DFT results

When SiO2 in I-42d (+3% uniaxial strain along [110]) is calculated with HISS, the computed bandgap energy is 8.36 eV. As measured, unstrained SiO2 (amorphous, fused silica) has a band gap of 9.0 eV (298 K).